First-principles data

Formula, Space group, Case, measured, Theory, Result
Al6 Fe7 Os2 Si9, P-1, temperature: 300, -, "Boltzmann equation in PET-MAD, on a structure that the potential relaxed and DFT didn't", "directionally averaged lattice contribution to the thermal conductivity at 300 K (MLFF + BTE) 6.58 W m-1 K-1; κ_ph at 300 K along the most thermally conductive direction, from the BTE using a machine learning potential (MLP) 7.17 W m-1 K-1; phonon thermal conductivity κ_ph in the direction where it is lowest, from the Boltzmann equation with an ML potential at 300 K 6.18 W m-1 K-1; MLIP-based Boltzmann-transport lattice thermal conductivity anisotropy (highest/lowest direction) at 300 K 1.16; mean lattice contribution to the thermal conductivity at 300 K with all elements monoisotopic (Boltzmann equation, machine-learnt potential) 6.61 W m-1 K-1; average phonon linewidth-to-frequency ratio at 300 K from the Boltzmann transport equation with a machine-learned interatomic potential 1.00 %"
C2 Mn1 Ni1 O6, R-3, temperature: 300, -, "Boltzmann equation in PET-OMat, on a structure that the potential relaxed and DFT didn't", "directionally averaged lattice contribution to the thermal conductivity at 300 K (MLFF + BTE) 7.14 W m-1 K-1; κ_ph at 300 K along the most thermally conductive direction, from the BTE using a machine learning potential (MLP) 7.19 W m-1 K-1; phonon thermal conductivity κ_ph in the direction where it is lowest, from the Boltzmann equation with an ML potential at 300 K 7.02 W m-1 K-1; MLIP-based Boltzmann-transport lattice thermal conductivity anisotropy (highest/lowest direction) at 300 K 1.02; mean lattice contribution to the thermal conductivity at 300 K with all elements monoisotopic (Boltzmann equation, machine-learnt potential) 7.20 W m-1 K-1; average phonon linewidth-to-frequency ratio at 300 K from the Boltzmann transport equation with a machine-learned interatomic potential 1.49 %"
bismuth nickelate (BiNiO3), P2_1/c, temperature: 300, -, "Boltzmann equation in PET-OMat, on a structure that the potential relaxed and DFT didn't", "directionally averaged lattice contribution to the thermal conductivity at 300 K (MLFF + BTE) 0.76 W m-1 K-1; κ_ph at 300 K along the most thermally conductive direction, from the BTE using a machine learning potential (MLP) 0.80 W m-1 K-1; phonon thermal conductivity κ_ph in the direction where it is lowest, from the Boltzmann equation with an ML potential at 300 K 0.74 W m-1 K-1; MLIP-based Boltzmann-transport lattice thermal conductivity anisotropy (highest/lowest direction) at 300 K 1.07; mean lattice contribution to the thermal conductivity at 300 K with all elements monoisotopic (Boltzmann equation, machine-learnt potential) 0.76 W m-1 K-1; average phonon linewidth-to-frequency ratio at 300 K from the Boltzmann transport equation with a machine-learned interatomic potential 6.02 %"
HfW2Be2C4, R-3m, temperature: 300, -, "Boltzmann equation in PET-MAD, on a structure that the potential relaxed and DFT didn't", "directionally averaged lattice contribution to the thermal conductivity at 300 K (MLFF + BTE) 37.44 W m-1 K-1; κ_ph at 300 K along the most thermally conductive direction, from the BTE using a machine learning potential (MLP) 48.08 W m-1 K-1; phonon thermal conductivity κ_ph in the direction where it is lowest, from the Boltzmann equation with an ML potential at 300 K 16.17 W m-1 K-1; MLIP-based Boltzmann-transport lattice thermal conductivity anisotropy (highest/lowest direction) at 300 K 2.97; mean lattice contribution to the thermal conductivity at 300 K with all elements monoisotopic (Boltzmann equation, machine-learnt potential) 40.69 W m-1 K-1; average phonon linewidth-to-frequency ratio at 300 K from the Boltzmann transport equation with a machine-learned interatomic potential 0.50 %"
BaLaY3Si3O13, P63, temperature: 300, -, "Boltzmann equation in PET-MAD, on a structure that the potential relaxed and DFT didn't", "directionally averaged lattice contribution to the thermal conductivity at 300 K (MLFF + BTE) 1.76 W m-1 K-1; κ_ph at 300 K along the most thermally conductive direction, from the BTE using a machine learning potential (MLP) 2.16 W m-1 K-1; phonon thermal conductivity κ_ph in the direction where it is lowest, from the Boltzmann equation with an ML potential at 300 K 1.57 W m-1 K-1; MLIP-based Boltzmann-transport lattice thermal conductivity anisotropy (highest/lowest direction) at 300 K 1.38; mean lattice contribution to the thermal conductivity at 300 K with all elements monoisotopic (Boltzmann equation, machine-learnt potential) 1.77 W m-1 K-1; average phonon linewidth-to-frequency ratio at 300 K from the Boltzmann transport equation with a machine-learned interatomic potential 2.51 %"
Ag3 As12 Na1 Si6 Sn4, R3m, temperature: 300, -, "Boltzmann equation in PET-MAD, on a structure that the potential relaxed and DFT didn't", "directionally averaged lattice contribution to the thermal conductivity at 300 K (MLFF + BTE) 1.06 W m-1 K-1; κ_ph at 300 K along the most thermally conductive direction, from the BTE using a machine learning potential (MLP) 1.16 W m-1 K-1; phonon thermal conductivity κ_ph in the direction where it is lowest, from the Boltzmann equation with an ML potential at 300 K 0.86 W m-1 K-1; MLIP-based Boltzmann-transport lattice thermal conductivity anisotropy (highest/lowest direction) at 300 K 1.35; mean lattice contribution to the thermal conductivity at 300 K with all elements monoisotopic (Boltzmann equation, machine-learnt potential) 1.07 W m-1 K-1; average phonon linewidth-to-frequency ratio at 300 K from the Boltzmann transport equation with a machine-learned interatomic potential 1.67 %"
O4 Te1 Zn1, Cmmm, temperature: 300, -, "Boltzmann equation in PET-MAD, on a structure that the potential relaxed and DFT didn't", "directionally averaged lattice contribution to the thermal conductivity at 300 K (MLFF + BTE) 14.14 W m-1 K-1; κ_ph at 300 K along the most thermally conductive direction, from the BTE using a machine learning potential (MLP) 22.82 W m-1 K-1; phonon thermal conductivity κ_ph in the direction where it is lowest, from the Boltzmann equation with an ML potential at 300 K 4.88 W m-1 K-1; MLIP-based Boltzmann-transport lattice thermal conductivity anisotropy (highest/lowest direction) at 300 K 4.67; mean lattice contribution to the thermal conductivity at 300 K with all elements monoisotopic (Boltzmann equation, machine-learnt potential) 14.49 W m-1 K-1; average phonon linewidth-to-frequency ratio at 300 K from the Boltzmann transport equation with a machine-learned interatomic potential 2.49 %"
Li2 Ni1 O3, C2/m, temperature: 300, -, "Boltzmann equation in PET-MAD, on a structure that the potential relaxed and DFT didn't", "directionally averaged lattice contribution to the thermal conductivity at 300 K (MLFF + BTE) 11.55 W m-1 K-1; κ_ph at 300 K along the most thermally conductive direction, from the BTE using a machine learning potential (MLP) 14.67 W m-1 K-1; phonon thermal conductivity κ_ph in the direction where it is lowest, from the Boltzmann equation with an ML potential at 300 K 6.76 W m-1 K-1; MLIP-based Boltzmann-transport lattice thermal conductivity anisotropy (highest/lowest direction) at 300 K 2.17; mean lattice contribution to the thermal conductivity at 300 K with all elements monoisotopic (Boltzmann equation, machine-learnt potential) 11.79 W m-1 K-1; average phonon linewidth-to-frequency ratio at 300 K from the Boltzmann transport equation with a machine-learned interatomic potential 2.61 %"
Bi1 Cu4 O12 Tl1 W2, P2_12_12_1, temperature: 300, -, "Boltzmann equation in PET-OMat, on a structure that the potential relaxed and DFT didn't", "directionally averaged lattice contribution to the thermal conductivity at 300 K (MLFF + BTE) 0.84 W m-1 K-1; κ_ph at 300 K along the most thermally conductive direction, from the BTE using a machine learning potential (MLP) 1.03 W m-1 K-1; phonon thermal conductivity κ_ph in the direction where it is lowest, from the Boltzmann equation with an ML potential at 300 K 0.56 W m-1 K-1; MLIP-based Boltzmann-transport lattice thermal conductivity anisotropy (highest/lowest direction) at 300 K 1.84; mean lattice contribution to the thermal conductivity at 300 K with all elements monoisotopic (Boltzmann equation, machine-learnt potential) 0.84 W m-1 K-1; average phonon linewidth-to-frequency ratio at 300 K from the Boltzmann transport equation with a machine-learned interatomic potential 3.43 %"
HgAl2GeAs4, I-4, "temperature: 300, grain: 50", -, "Boltzmann equation in PET-MAD, on a structure that the potential relaxed and DFT didn't", "directionally averaged lattice contribution to the thermal conductivity at 300 K (MLFF + BTE) 7.54 W m-1 K-1; κ_ph at 300 K along the most thermally conductive direction, from the BTE using a machine learning potential (MLP) 8.03 W m-1 K-1; phonon thermal conductivity κ_ph in the direction where it is lowest, from the Boltzmann equation with an ML potential at 300 K 6.57 W m-1 K-1; MLIP-based Boltzmann-transport lattice thermal conductivity anisotropy (highest/lowest direction) at 300 K 1.22; mean lattice contribution to the thermal conductivity at 300 K with all elements monoisotopic (Boltzmann equation, machine-learnt potential) 7.62 W m-1 K-1; average phonon linewidth-to-frequency ratio at 300 K from the Boltzmann transport equation with a machine-learned interatomic potential 0.76 %"
In1 P1 Te1 Zn1, R3m, temperature: 300, -, "Boltzmann equation in PET-MAD, on a structure that the potential relaxed and DFT didn't", "directionally averaged lattice contribution to the thermal conductivity at 300 K (MLFF + BTE) 16.83 W m-1 K-1; κ_ph at 300 K along the most thermally conductive direction, from the BTE using a machine learning potential (MLP) 18.50 W m-1 K-1; phonon thermal conductivity κ_ph in the direction where it is lowest, from the Boltzmann equation with an ML potential at 300 K 13.50 W m-1 K-1; MLIP-based Boltzmann-transport lattice thermal conductivity anisotropy (highest/lowest direction) at 300 K 1.37; mean lattice contribution to the thermal conductivity at 300 K with all elements monoisotopic (Boltzmann equation, machine-learnt potential) 17.50 W m-1 K-1; average phonon linewidth-to-frequency ratio at 300 K from the Boltzmann transport equation with a machine-learned interatomic potential 0.60 %"
Al2 Mg1 N16 Si6 W4, P-6m2, temperature: 300, -, "Boltzmann equation in PET-MAD, on a structure that the potential relaxed and DFT didn't", "directionally averaged lattice contribution to the thermal conductivity at 300 K (MLFF + BTE) 52.55 W m-1 K-1; mean lattice contribution to the thermal conductivity at 300 K with all elements monoisotopic (Boltzmann equation, machine-learnt potential) 56.20 W m-1 K-1; average phonon linewidth-to-frequency ratio at 300 K from the Boltzmann transport equation with a machine-learned interatomic potential 0.35 %; relative coherence contribution to the lattice thermal conductivity at 300 K (BTE, machine-learned potential) 0.83 %; MLIP-BTE ratio of four-phonon to total scattering for heat-conducting modes at T = 300 K 2.0 %; κ-weighted median phonon MFP (MLIP, BTE, 300 K) 169.9 nm"
Mo2O3, R-3c, temperature: 300, -, "Boltzmann equation in PET-OMat, on a structure that the potential relaxed and DFT didn't", "directionally averaged lattice contribution to the thermal conductivity at 300 K (MLFF + BTE) 34.13 W m-1 K-1; κ_ph at 300 K along the most thermally conductive direction, from the BTE using a machine learning potential (MLP) 34.41 W m-1 K-1; phonon thermal conductivity κ_ph in the direction where it is lowest, from the Boltzmann equation with an ML potential at 300 K 34.00 W m-1 K-1; MLIP-based Boltzmann-transport lattice thermal conductivity anisotropy (highest/lowest direction) at 300 K 1.01; mean lattice contribution to the thermal conductivity at 300 K with all elements monoisotopic (Boltzmann equation, machine-learnt potential) 36.09 W m-1 K-1; average phonon linewidth-to-frequency ratio at 300 K from the Boltzmann transport equation with a machine-learned interatomic potential 0.75 %"
Ba1 Be1 Br2 I4 K2, Cmc2_1, temperature: 300, -, "Boltzmann equation in PET-MAD, on a structure that the potential relaxed and DFT didn't", "directionally averaged lattice contribution to the thermal conductivity at 300 K (MLFF + BTE) 0.35 W m-1 K-1; κ_ph at 300 K along the most thermally conductive direction, from the BTE using a machine learning potential (MLP) 0.44 W m-1 K-1; phonon thermal conductivity κ_ph in the direction where it is lowest, from the Boltzmann equation with an ML potential at 300 K 0.28 W m-1 K-1; MLIP-based Boltzmann-transport lattice thermal conductivity anisotropy (highest/lowest direction) at 300 K 1.55; mean lattice contribution to the thermal conductivity at 300 K with all elements monoisotopic (Boltzmann equation, machine-learnt potential) 0.35 W m-1 K-1; average phonon linewidth-to-frequency ratio at 300 K from the Boltzmann transport equation with a machine-learned interatomic potential 5.36 %"
calcium hafnate (CaHfO3), R-3, temperature: 300, -, "Boltzmann equation in PET-MAD, on a structure that the potential relaxed and DFT didn't", "directionally averaged lattice contribution to the thermal conductivity at 300 K (MLFF + BTE) 9.43 W m-1 K-1; κ_ph at 300 K along the most thermally conductive direction, from the BTE using a machine learning potential (MLP) 10.27 W m-1 K-1; phonon thermal conductivity κ_ph in the direction where it is lowest, from the Boltzmann equation with an ML potential at 300 K 7.76 W m-1 K-1; MLIP-based Boltzmann-transport lattice thermal conductivity anisotropy (highest/lowest direction) at 300 K 1.32; mean lattice contribution to the thermal conductivity at 300 K with all elements monoisotopic (Boltzmann equation, machine-learnt potential) 9.48 W m-1 K-1; average phonon linewidth-to-frequency ratio at 300 K from the Boltzmann transport equation with a machine-learned interatomic potential 1.79 %"
As1 B4 P3, P-43m, temperature: 300, -, "Boltzmann equation in PET-MAD, on a structure that the potential relaxed and DFT didn't", "directionally averaged lattice contribution to the thermal conductivity at 300 K (MLFF + BTE) 345.89 W m-1 K-1; κ_ph at 300 K along the most thermally conductive direction, from the BTE using a machine learning potential (MLP) 345.89 W m-1 K-1; phonon thermal conductivity κ_ph in the direction where it is lowest, from the Boltzmann equation with an ML potential at 300 K 345.89 W m-1 K-1; MLIP-based Boltzmann-transport lattice thermal conductivity anisotropy (highest/lowest direction) at 300 K 1.00; mean lattice contribution to the thermal conductivity at 300 K with all elements monoisotopic (Boltzmann equation, machine-learnt potential) 362.82 W m-1 K-1; average phonon linewidth-to-frequency ratio at 300 K from the Boltzmann transport equation with a machine-learned interatomic potential 0.15 %"
nickel diselenite (NiSe2O5), Pbcn, temperature: 300, -, "Boltzmann equation in PET-OMat, on a structure that the potential relaxed and DFT didn't", "directionally averaged lattice contribution to the thermal conductivity at 300 K (MLFF + BTE) 2.57 W m-1 K-1; κ_ph at 300 K along the most thermally conductive direction, from the BTE using a machine learning potential (MLP) 2.86 W m-1 K-1; phonon thermal conductivity κ_ph in the direction where it is lowest, from the Boltzmann equation with an ML potential at 300 K 2.27 W m-1 K-1; MLIP-based Boltzmann-transport lattice thermal conductivity anisotropy (highest/lowest direction) at 300 K 1.26; mean lattice contribution to the thermal conductivity at 300 K with all elements monoisotopic (Boltzmann equation, machine-learnt potential) 2.59 W m-1 K-1; average phonon linewidth-to-frequency ratio at 300 K from the Boltzmann transport equation with a machine-learned interatomic potential 2.55 %"
hafnia (HfO2), Pbcn, "temperature: 300, grain: 20", "HfO2 (monoclinic, P21/c): thermal conductivity = 1.67 W/(m K) (311 K)", "Boltzmann equation in PET-MAD, on a structure that the potential relaxed and DFT didn't", "directionally averaged lattice contribution to the thermal conductivity at 300 K (MLFF + BTE) 12.55 W m-1 K-1; κ_ph at 300 K along the most thermally conductive direction, from the BTE using a machine learning potential (MLP) 14.46 W m-1 K-1; phonon thermal conductivity κ_ph in the direction where it is lowest, from the Boltzmann equation with an ML potential at 300 K 8.76 W m-1 K-1; MLIP-based Boltzmann-transport lattice thermal conductivity anisotropy (highest/lowest direction) at 300 K 1.65; mean lattice contribution to the thermal conductivity at 300 K with all elements monoisotopic (Boltzmann equation, machine-learnt potential) 12.60 W m-1 K-1; average phonon linewidth-to-frequency ratio at 300 K from the Boltzmann transport equation with a machine-learned interatomic potential 1.40 %"
aluminium sulfide (Al2S3), R-3, temperature: 300, -, "Boltzmann equation in PET-MAD, on a structure that the potential relaxed and DFT didn't", "directionally averaged lattice contribution to the thermal conductivity at 300 K (MLFF + BTE) 6.54 W m-1 K-1; κ_ph at 300 K along the most thermally conductive direction, from the BTE using a machine learning potential (MLP) 7.36 W m-1 K-1; phonon thermal conductivity κ_ph in the direction where it is lowest, from the Boltzmann equation with an ML potential at 300 K 4.90 W m-1 K-1; MLIP-based Boltzmann-transport lattice thermal conductivity anisotropy (highest/lowest direction) at 300 K 1.50; mean lattice contribution to the thermal conductivity at 300 K with all elements monoisotopic (Boltzmann equation, machine-learnt potential) 6.56 W m-1 K-1; average phonon linewidth-to-frequency ratio at 300 K from the Boltzmann transport equation with a machine-learned interatomic potential 1.82 %"
Cu6 O8 Th1, Fm-3m, "temperature: 300, grain: 50", -, "Boltzmann equation in PET-OMat, on a structure that the potential relaxed and DFT didn't", "directionally averaged lattice contribution to the thermal conductivity at 300 K (MLFF + BTE) 9.50 W m-1 K-1; κ_ph at 300 K along the most thermally conductive direction, from the BTE using a machine learning potential (MLP) 9.50 W m-1 K-1; phonon thermal conductivity κ_ph in the direction where it is lowest, from the Boltzmann equation with an ML potential at 300 K 9.50 W m-1 K-1; MLIP-based Boltzmann-transport lattice thermal conductivity anisotropy (highest/lowest direction) at 300 K 1.00; mean lattice contribution to the thermal conductivity at 300 K with all elements monoisotopic (Boltzmann equation, machine-learnt potential) 9.57 W m-1 K-1; average phonon linewidth-to-frequency ratio at 300 K from the Boltzmann transport equation with a machine-learned interatomic potential 2.24 %"
Cu6 Hf1 Te8 W1, F-43m, temperature: 300, -, "Boltzmann equation in PET-MAD, on a structure that the potential relaxed and DFT didn't", "directionally averaged lattice contribution to the thermal conductivity at 300 K (MLFF + BTE) 4.04 W m-1 K-1; κ_ph at 300 K along the most thermally conductive direction, from the BTE using a machine learning potential (MLP) 4.04 W m-1 K-1; phonon thermal conductivity κ_ph in the direction where it is lowest, from the Boltzmann equation with an ML potential at 300 K 4.04 W m-1 K-1; MLIP-based Boltzmann-transport lattice thermal conductivity anisotropy (highest/lowest direction) at 300 K 1.00; mean lattice contribution to the thermal conductivity at 300 K with all elements monoisotopic (Boltzmann equation, machine-learnt potential) 4.08 W m-1 K-1; average phonon linewidth-to-frequency ratio at 300 K from the Boltzmann transport equation with a machine-learned interatomic potential 1.46 %"
Al1 As1 Se1 Zn1, R3m, "temperature: 300, grain: 20", -, "Boltzmann equation in PET-MAD, on a structure that the potential relaxed and DFT didn't", "directionally averaged lattice contribution to the thermal conductivity at 300 K (MLFF + BTE) 17.44 W m-1 K-1; κ_ph at 300 K along the most thermally conductive direction, from the BTE using a machine learning potential (MLP) 19.84 W m-1 K-1; phonon thermal conductivity κ_ph in the direction where it is lowest, from the Boltzmann equation with an ML potential at 300 K 12.65 W m-1 K-1; MLIP-based Boltzmann-transport lattice thermal conductivity anisotropy (highest/lowest direction) at 300 K 1.57; mean lattice contribution to the thermal conductivity at 300 K with all elements monoisotopic (Boltzmann equation, machine-learnt potential) 18.07 W m-1 K-1; average phonon linewidth-to-frequency ratio at 300 K from the Boltzmann transport equation with a machine-learned interatomic potential 0.71 %"
Bi2 La5 O8 Sb1 Te1 Th3, P4mm, temperature: 300, -, "Boltzmann equation in PET-MAD, on a structure that the potential relaxed and DFT didn't", "directionally averaged lattice contribution to the thermal conductivity at 300 K (MLFF + BTE) 6.93 W m-1 K-1; κ_ph at 300 K along the most thermally conductive direction, from the BTE using a machine learning potential (MLP) 9.51 W m-1 K-1; phonon thermal conductivity κ_ph in the direction where it is lowest, from the Boltzmann equation with an ML potential at 300 K 1.78 W m-1 K-1; MLIP-based Boltzmann-transport lattice thermal conductivity anisotropy (highest/lowest direction) at 300 K 5.33; mean lattice contribution to the thermal conductivity at 300 K with all elements monoisotopic (Boltzmann equation, machine-learnt potential) 7.01 W m-1 K-1; average phonon linewidth-to-frequency ratio at 300 K from the Boltzmann transport equation with a machine-learned interatomic potential 1.15 %"
C1 La2 O5, C2/c, temperature: 300, -, "Boltzmann equation in PET-MAD, on a structure that the potential relaxed and DFT didn't", "directionally averaged lattice contribution to the thermal conductivity at 300 K (MLFF + BTE) 2.20 W m-1 K-1; κ_ph at 300 K along the most thermally conductive direction, from the BTE using a machine learning potential (MLP) 2.53 W m-1 K-1; phonon thermal conductivity κ_ph in the direction where it is lowest, from the Boltzmann equation with an ML potential at 300 K 2.03 W m-1 K-1; MLIP-based Boltzmann-transport lattice thermal conductivity anisotropy (highest/lowest direction) at 300 K 1.25; mean lattice contribution to the thermal conductivity at 300 K with all elements monoisotopic (Boltzmann equation, machine-learnt potential) 2.20 W m-1 K-1; average phonon linewidth-to-frequency ratio at 300 K from the Boltzmann transport equation with a machine-learned interatomic potential 5.60 %"
Ag2 Mn1 Ni1 O4, P2/m, temperature: 300, -, "Boltzmann equation in PET-OMat, on a structure that the potential relaxed and DFT didn't", "directionally averaged lattice contribution to the thermal conductivity at 300 K (MLFF + BTE) 17.53 W m-1 K-1; κ_ph at 300 K along the most thermally conductive direction, from the BTE using a machine learning potential (MLP) 22.54 W m-1 K-1; phonon thermal conductivity κ_ph in the direction where it is lowest, from the Boltzmann equation with an ML potential at 300 K 13.90 W m-1 K-1; MLIP-based Boltzmann-transport lattice thermal conductivity anisotropy (highest/lowest direction) at 300 K 1.62; mean lattice contribution to the thermal conductivity at 300 K with all elements monoisotopic (Boltzmann equation, machine-learnt potential) 17.89 W m-1 K-1; average phonon linewidth-to-frequency ratio at 300 K from the Boltzmann transport equation with a machine-learned interatomic potential 1.10 %"
Lu5 Mo2 O12, C2/m, temperature: 300, -, "Boltzmann equation in PET-MAD, on a structure that the potential relaxed and DFT didn't", "directionally averaged lattice contribution to the thermal conductivity at 300 K (MLFF + BTE) 4.58 W m-1 K-1; κ_ph at 300 K along the most thermally conductive direction, from the BTE using a machine learning potential (MLP) 5.27 W m-1 K-1; phonon thermal conductivity κ_ph in the direction where it is lowest, from the Boltzmann equation with an ML potential at 300 K 3.32 W m-1 K-1; MLIP-based Boltzmann-transport lattice thermal conductivity anisotropy (highest/lowest direction) at 300 K 1.59; mean lattice contribution to the thermal conductivity at 300 K with all elements monoisotopic (Boltzmann equation, machine-learnt potential) 4.60 W m-1 K-1; average phonon linewidth-to-frequency ratio at 300 K from the Boltzmann transport equation with a machine-learned interatomic potential 2.18 %"
strontium aluminate (SrAl2O4), P2_1, temperature: 300, -, "Boltzmann equation in PET-MAD, on a structure that the potential relaxed and DFT didn't", "directionally averaged lattice contribution to the thermal conductivity at 300 K (MLFF + BTE) 2.33 W m-1 K-1; κ_ph at 300 K along the most thermally conductive direction, from the BTE using a machine learning potential (MLP) 2.67 W m-1 K-1; phonon thermal conductivity κ_ph in the direction where it is lowest, from the Boltzmann equation with an ML potential at 300 K 2.01 W m-1 K-1; MLIP-based Boltzmann-transport lattice thermal conductivity anisotropy (highest/lowest direction) at 300 K 1.33; mean lattice contribution to the thermal conductivity at 300 K with all elements monoisotopic (Boltzmann equation, machine-learnt potential) 2.33 W m-1 K-1; average phonon linewidth-to-frequency ratio at 300 K from the Boltzmann transport equation with a machine-learned interatomic potential 2.30 %"
As2 Se1 Sn1 Zn2, I-4m2, temperature: 300, -, "Boltzmann equation in PET-MAD, on a structure that the potential relaxed and DFT didn't", "directionally averaged lattice contribution to the thermal conductivity at 300 K (MLFF + BTE) 14.81 W m-1 K-1; κ_ph at 300 K along the most thermally conductive direction, from the BTE using a machine learning potential (MLP) 16.62 W m-1 K-1; phonon thermal conductivity κ_ph in the direction where it is lowest, from the Boltzmann equation with an ML potential at 300 K 11.19 W m-1 K-1; MLIP-based Boltzmann-transport lattice thermal conductivity anisotropy (highest/lowest direction) at 300 K 1.49; mean lattice contribution to the thermal conductivity at 300 K with all elements monoisotopic (Boltzmann equation, machine-learnt potential) 15.34 W m-1 K-1; average phonon linewidth-to-frequency ratio at 300 K from the Boltzmann transport equation with a machine-learned interatomic potential 0.92 %"
LiAlSi2O6, C2/c, temperature: 300, "thermal conductivity = 5.65 W/(m K) (spodumene, 298 K, natural)", "Boltzmann equation in PET-MAD, on a structure that the potential relaxed and DFT didn't", "directionally averaged lattice contribution to the thermal conductivity at 300 K (MLFF + BTE) 5.04 W m-1 K-1; κ_ph at 300 K along the most thermally conductive direction, from the BTE using a machine learning potential (MLP) 7.12 W m-1 K-1; phonon thermal conductivity κ_ph in the direction where it is lowest, from the Boltzmann equation with an ML potential at 300 K 3.80 W m-1 K-1; MLIP-based Boltzmann-transport lattice thermal conductivity anisotropy (highest/lowest direction) at 300 K 1.88; mean lattice contribution to the thermal conductivity at 300 K with all elements monoisotopic (Boltzmann equation, machine-learnt potential) 5.07 W m-1 K-1; relative coherence contribution to the lattice thermal conductivity at 300 K (BTE, machine-learned potential) 16.40 %"
Ca1 O5 V2, Pmmn, temperature: 300, -, "Boltzmann equation in PET-OMat, on a structure that the potential relaxed and DFT didn't", "directionally averaged lattice contribution to the thermal conductivity at 300 K (MLFF + BTE) 3.90 W m-1 K-1; κ_ph at 300 K along the most thermally conductive direction, from the BTE using a machine learning potential (MLP) 4.97 W m-1 K-1; phonon thermal conductivity κ_ph in the direction where it is lowest, from the Boltzmann equation with an ML potential at 300 K 2.63 W m-1 K-1; MLIP-based Boltzmann-transport lattice thermal conductivity anisotropy (highest/lowest direction) at 300 K 1.89; mean lattice contribution to the thermal conductivity at 300 K with all elements monoisotopic (Boltzmann equation, machine-learnt potential) 3.91 W m-1 K-1; average phonon linewidth-to-frequency ratio at 300 K from the Boltzmann transport equation with a machine-learned interatomic potential 2.37 %"
ZnSnO2F2, Cmmm, "temperature: 300, grain: 20", -, "Boltzmann equation in PET-MAD, on a structure that the potential relaxed and DFT didn't", "directionally averaged lattice contribution to the thermal conductivity at 300 K (MLFF + BTE) 10.53 W m-1 K-1; κ_ph at 300 K along the most thermally conductive direction, from the BTE using a machine learning potential (MLP) 13.79 W m-1 K-1; phonon thermal conductivity κ_ph in the direction where it is lowest, from the Boltzmann equation with an ML potential at 300 K 6.70 W m-1 K-1; MLIP-based Boltzmann-transport lattice thermal conductivity anisotropy (highest/lowest direction) at 300 K 2.06; mean lattice contribution to the thermal conductivity at 300 K with all elements monoisotopic (Boltzmann equation, machine-learnt potential) 10.70 W m-1 K-1; average phonon linewidth-to-frequency ratio at 300 K from the Boltzmann transport equation with a machine-learned interatomic potential 2.39 %"
Ag3 Bi1 Ni1 O6, C2, temperature: 300, -, "Boltzmann equation in PET-MAD, on a structure that the potential relaxed and DFT didn't", "directionally averaged lattice contribution to the thermal conductivity at 300 K (MLFF + BTE) 4.55 W m-1 K-1; κ_ph at 300 K along the most thermally conductive direction, from the BTE using a machine learning potential (MLP) 7.86 W m-1 K-1; phonon thermal conductivity κ_ph in the direction where it is lowest, from the Boltzmann equation with an ML potential at 300 K 2.85 W m-1 K-1; MLIP-based Boltzmann-transport lattice thermal conductivity anisotropy (highest/lowest direction) at 300 K 2.76; mean lattice contribution to the thermal conductivity at 300 K with all elements monoisotopic (Boltzmann equation, machine-learnt potential) 4.58 W m-1 K-1; average phonon linewidth-to-frequency ratio at 300 K from the Boltzmann transport equation with a machine-learned interatomic potential 1.68 %"